We ran HSE06 on S substituting for O neighboring S substituting for O in beta-gallium sesquioxide [C2/m, monoclinic] (in its lowest form at each charge) (remark: the pair may not be bound; not checked against measurements) and found that its change in defect formation energy at -1.5% volumetric strain under hydrostatic deformation, charge state 0 is 379 meV, its change in defect formation energy at +1.5% volumetric strain under hydrostatic deformation, charge state 0 is -368 meV, its ΔE_form (-2% biaxial strain, (001) plane, q = 0) is 448 meV, its ΔE_form (+2% biaxial strain, (001) plane, q = 0) is -421 meV, its formation energy change ΔE_form of the defect in charge state 0 (uniaxial stress ∥ [100], -1% strain) is 0 meV and its formation energy change ΔE_form of the defect in charge state 0 (uniaxial stress ∥ [100], +1% strain) is 0 meV.

We ran HSE06 on La substituting for Zr neighboring an interstitial H atom in zircon-type ZrSiO4 (in its lowest form at each charge) (remark: the supercell may bias an open shell's anisotropy; not checked against measurements) and found that its hydrostatic strain-induced shift in formation energy for charge state q = +2 at ΔV/V = -1.5%, with EF at the valence band maximum is 415 meV, its hydrostatic strain-induced shift in formation energy for charge state q = +2 at ΔV/V = +1.5%, with EF at the valence band maximum is -410 meV, its formation energy at -2% (001) biaxial strain relative to the unstrained crystal, charge state +2, Fermi level at the valence band maximum is 554 meV, its formation energy at +2% (001) biaxial strain relative to the unstrained crystal, charge state +2, Fermi level at the valence band maximum is -460 meV, its formation energy at -1% strain under [100] uniaxial stress relative to the unstrained crystal, charge state +2, energetically most favourable orientation, Fermi level at the valence band maximum is 108 meV and its formation energy at +1% strain under [100] uniaxial stress relative to the unstrained crystal, charge state +2, energetically most favourable orientation, Fermi level at the valence band maximum is -140 meV.

We ran HSE06 on Si substituting for As neighboring Si substituting for As in zincblende gallium monoarsenide (in its lowest form at each charge) (remark: the pair may not be bound) and found that its hydrostatic strain-induced shift in formation energy for charge state q = -2 at ΔV/V = -1.5%, with EF at the valence band maximum is -3 meV, its hydrostatic strain-induced shift in formation energy for charge state q = -2 at ΔV/V = +1.5%, with EF at the valence band maximum is -1 meV, its ΔEf at -2% biaxial strain in the (001) plane, lowest-energy defect orientation, q = -2, EF = E_VBM is -171 meV, its ΔEf at +2% biaxial strain in the (001) plane, lowest-energy defect orientation, q = -2, EF = E_VBM is -284 meV, its formation energy at -1% strain under [110] uniaxial stress relative to the unstrained crystal, charge state -2, energetically most favourable orientation, Fermi level at the valence band maximum is -120 meV and its formation energy at +1% strain under [110] uniaxial stress relative to the unstrained crystal, charge state -2, energetically most favourable orientation, Fermi level at the valence band maximum is -69 meV.

We ran HSE06 on Al substituting for Si neighboring F substituting for C in 4H-carborundum (in its lowest form at each charge) (remark: not checked against measurements) and found that its hydrostatic strain-induced shift in formation energy for charge state q = +2 at ΔV/V = -1.5%, with EF at the valence band maximum is 144 meV, its hydrostatic strain-induced shift in formation energy for charge state q = +2 at ΔV/V = +1.5%, with EF at the valence band maximum is -145 meV, its formation energy at -2% (001) biaxial strain relative to the unstrained crystal, charge state +2, Fermi level at the valence band maximum is 431 meV, its formation energy at +2% (001) biaxial strain relative to the unstrained crystal, charge state +2, Fermi level at the valence band maximum is -155 meV, its formation energy at -1% strain under [100] uniaxial stress relative to the unstrained crystal, charge state +2, energetically most favourable orientation, Fermi level at the valence band maximum is 169 meV and its formation energy at +1% strain under [100] uniaxial stress relative to the unstrained crystal, charge state +2, energetically most favourable orientation, Fermi level at the valence band maximum is -20 meV.

When Al substituting for Sc neighboring Zr substituting for Sc in C-type scandium sesquioxide (in its lowest form at each charge) is calculated with HSE06 (remark: not checked against measurements), the hydrostatic strain-induced shift in formation energy for charge state q = -1 at ΔV/V = -1.5%, with EF at the valence band maximum is -44 meV, the hydrostatic strain-induced shift in formation energy for charge state q = -1 at ΔV/V = +1.5%, with EF at the valence band maximum is 38 meV, the ΔEf at -2% biaxial strain in the (001) plane, lowest-energy defect orientation, q = -1, EF = E_VBM is -142 meV, the ΔEf at +2% biaxial strain in the (001) plane, lowest-energy defect orientation, q = -1, EF = E_VBM is -41 meV, the formation energy at -1% strain under [110] uniaxial stress relative to the unstrained crystal, charge state -1, energetically most favourable orientation, Fermi level at the valence band maximum is -50 meV and the formation energy at +1% strain under [110] uniaxial stress relative to the unstrained crystal, charge state -1, energetically most favourable orientation, Fermi level at the valence band maximum is -34 meV.

We ran HSE06 on Ca substituting for Hf neighboring Ta substituting for Hf in monoclinic hafnium(IV) oxide (in its lowest form at each charge) (remark: not checked against measurements) and found that its hydrostatic strain-induced shift in formation energy for charge state q = -1 at ΔV/V = -1.5%, with EF at the valence band maximum is 81 meV, its hydrostatic strain-induced shift in formation energy for charge state q = -1 at ΔV/V = +1.5%, with EF at the valence band maximum is -75 meV, its formation energy at -2% (001) biaxial strain relative to the unstrained crystal, charge state -1, Fermi level at the valence band maximum is 232 meV, its formation energy at +2% (001) biaxial strain relative to the unstrained crystal, charge state -1, Fermi level at the valence band maximum is -226 meV, its formation energy change ΔE_form at the VBM for defect charge -1 (uniaxial stress ∥ [100], -1% strain) is 68 meV and its formation energy change ΔE_form at the VBM for defect charge -1 (uniaxial stress ∥ [100], +1% strain) is -72 meV.

We ran HSE06 on Se substituting for P neighboring an In vacancy in zincblende indium monophosphide (in its lowest form at each charge) and found that its hydrostatic strain-induced shift in formation energy for charge state q = -1 at ΔV/V = -1.5%, with EF at the valence band maximum is -75 meV, its hydrostatic strain-induced shift in formation energy for charge state q = -1 at ΔV/V = +1.5%, with EF at the valence band maximum is 50 meV, its ΔEf at -2% biaxial strain in the (001) plane, lowest-energy defect orientation, q = -1, EF = E_VBM is -221 meV, its ΔEf at +2% biaxial strain in the (001) plane, lowest-energy defect orientation, q = -1, EF = E_VBM is -108 meV, its formation energy at -1% strain under [110] uniaxial stress relative to the unstrained crystal, charge state -1, energetically most favourable orientation, Fermi level at the valence band maximum is -94 meV and its formation energy at +1% strain under [110] uniaxial stress relative to the unstrained crystal, charge state -1, energetically most favourable orientation, Fermi level at the valence band maximum is -30 meV.

We ran HSE06 on Tc substituting for Al in α-aluminum(III) oxide [R-3c, rhombohedral] (in its lowest form at each charge) (remark: the supercell may bias an open shell's anisotropy; not checked against measurements) and found that its change in defect formation energy at -1.5% volumetric strain under hydrostatic deformation, charge state 0 is 186 meV, its change in defect formation energy at +1.5% volumetric strain under hydrostatic deformation, charge state 0 is -179 meV, its ΔE_form (-2% biaxial strain, (001) plane, q = 0) is 377 meV, its ΔE_form (+2% biaxial strain, (001) plane, q = 0) is -381 meV, its formation energy at -1% strain under [100] uniaxial stress relative to the unstrained crystal, charge state 0, energetically most favourable orientation is 56 meV and its formation energy at +1% strain under [100] uniaxial stress relative to the unstrained crystal, charge state 0, energetically most favourable orientation is -74 meV.